Simulation summary

Q: What does r2SCAN+rVV10 give for K2Ga2Se3 [C2/m]?
A: The nearest-neighbour Ga–Ga distance is 2.43 Å, the minimum Ga–Se interatomic distance is 2.48 Å and the minimum K–Se interatomic distance is 3.18 Å.

Q: What does r2SCAN+rVV10 give for triclinic C₁₃H₈ClF₂NO [P1̄]?
A: The minimum H–N interatomic distance is 1.02 Å, the minimum C–H interatomic distance is 1.08 Å, the minimum C–O interatomic distance is 1.23 Å, the minimum C–F interatomic distance is 1.35 Å, the nearest-neighbour C–C distance is 1.38 Å and the minimum C–Cl interatomic distance is 1.73 Å.

Task: estimate the r2SCAN+U result for orthorhombic CaZnCo₂F₈ [Cmmm].
Answer: minimum Co–F interatomic distance 2.01 Å, minimum Zn–F interatomic distance 2.03 Å and minimum Ca–F interatomic distance 2.20 Å

Q: What does r2SCAN give for tetragonal Sr₃Ca₄Ag [P4/mmm]?
A: The minimum Ca–Ag interatomic distance is 3.26 Å, the nearest-neighbour Ca–Ca distance is 3.44 Å and the nearest-neighbour Sr–Sr distance is 3.92 Å.

Task: estimate the r2SCAN result for orthorhombic Mg₃RhGa [Cmcm].
Answer: minimum Rh–Ga interatomic distance 2.46 Å and minimum Mg–Rh interatomic distance 2.71 Å

Q: What does r2SCAN give for monoclinic Cs₂RbK₃F₆ [C2/m]?
A: The minimum K–F interatomic distance is 2.66 Å, the minimum Rb–F interatomic distance is 2.84 Å and the minimum Cs–F interatomic distance is 2.90 Å.

Task: estimate the r2SCAN+rVV10 result for RbNa2SbS4 [I-42m].
Answer: minimum Sb–S interatomic distance 2.34 Å, minimum Na–S interatomic distance 2.76 Å and minimum Rb–S interatomic distance 3.44 Å

Task: estimate the r2SCAN result for orthorhombic Ti₅FeIr₆ [Immm].
Answer: minimum Ti–Ir interatomic distance 2.57 Å and minimum Ti–Fe interatomic distance 2.71 Å

Task: estimate the r2SCAN+rVV10 result for rhombohedral K₃Sc₃HfSe₈ [R3̄m].
Answer: minimum Hf–Se interatomic distance 2.69 Å, minimum Sc–Se interatomic distance 2.71 Å and minimum K–Se interatomic distance 3.23 Å

Q: What does r2SCAN give for orthorhombic Sc₃CSe₂ [Immm]?
A: The minimum Sc–C interatomic distance is 2.32 Å and the minimum Sc–Se interatomic distance is 2.66 Å.

Q: What does r2SCAN give for orthorhombic La₂Mg₄RuCu [Amm2]?
A: The minimum La–Ru interatomic distance is 2.38 Å, the minimum Mg–Cu interatomic distance is 2.73 Å and the minimum La–Cu interatomic distance is 2.93 Å.

Q: What does r2SCAN+rVV10 give for triclinic C₈H₁₀KNO₆S [P1̄]?
A: The minimum O–H interatomic distance is 0.97 Å, the minimum N–H interatomic distance is 1.03 Å, the minimum C–H interatomic distance is 1.08 Å, the minimum C–O interatomic distance is 1.24 Å, the minimum C–N interatomic distance is 1.35 Å and the nearest-neighbour C–C distance is 1.39 Å.

Task: estimate the r2SCAN result for orthorhombic ScPt₂Al₄ [Pnma].
Answer: minimum Pt–Al interatomic distance 2.50 Å and minimum Sc–Al interatomic distance 2.92 Å

Task: estimate the r2SCAN result for monoclinic Cs₂Ca₂NpO₆ [C2/m].
Answer: minimum Np–O interatomic distance 2.08 Å, minimum Ca–O interatomic distance 2.37 Å and minimum Cs–O interatomic distance 3.02 Å

Q: What does r2SCAN give for orthorhombic La₃NiRh₂InSn₂ [Amm2]?
A: The minimum Ni–Sn interatomic distance is 2.72 Å, the minimum Ni–In interatomic distance is 2.81 Å, the minimum Rh–Sn interatomic distance is 2.91 Å, the minimum La–Rh interatomic distance is 3.03 Å and the minimum La–Ni interatomic distance is 3.06 Å.

Task: estimate the r2SCAN result for TiNi3Al2 [P4/mmm].
Answer: minimum Ni–Al interatomic distance 2.45 Å and minimum Ti–Ni interatomic distance 2.64 Å

Task: estimate the r2SCAN result for hexagonal Hf₃Ti₃NiSb₂ [P6̄2m].
Answer: minimum Ti–Ni interatomic distance 2.50 Å, minimum Hf–Ni interatomic distance 2.86 Å and minimum Ti–Sb interatomic distance 2.90 Å

Q: What does r2SCAN+rVV10 give for hexagonal CsK₃ZnBi₂ [P6₃/mmc]?
A: The minimum Zn–Bi interatomic distance is 2.56 Å, the minimum K–Bi interatomic distance is 3.58 Å, the minimum Cs–Zn interatomic distance is 3.59 Å and the nearest-neighbour K–K distance is 3.98 Å.

Task: estimate the r2SCAN result for monoclinic Ca₃Cu₄Ga₂ [C2/m].
Answer: minimum Cu–Ga interatomic distance 2.46 Å and minimum Ca–Cu interatomic distance 2.87 Å

Task: estimate the r2SCAN result for Y3Ag2Al4 [C2/m].
Answer: nearest-neighbour Al–Al distance 2.64 Å, minimum Ag–Al interatomic distance 2.65 Å and minimum Y–Al interatomic distance 3.05 Å

Q: What does r2SCAN give for tetragonal Ag₂Zn₂Ga [P4/mbm]?
A: The minimum Ag–Zn interatomic distance is 2.62 Å and the nearest-neighbour Ga–Ga distance is 2.78 Å.

Task: estimate the r2SCAN+rVV10 result for trigonal Nb₃SeI₃Br₄ [P3m1].
Answer: minimum Nb–Se interatomic distance 2.52 Å, minimum Nb–Br interatomic distance 2.57 Å and minimum Nb–I interatomic distance 2.88 Å

Task: estimate the r2SCAN+rVV10 result for rhombohedral CsTl₂SbCl₆ [R3].
Answer: minimum Sb–Cl interatomic distance 2.56 Å, minimum Tl–Cl interatomic distance 3.15 Å and minimum Cs–Cl interatomic distance 3.30 Å

Task: estimate the r2SCAN result for tetragonal YScMg₂ [P4/mmm].
Answer: minimum Sc–Mg interatomic distance 3.13 Å and minimum Y–Mg interatomic distance 3.30 Å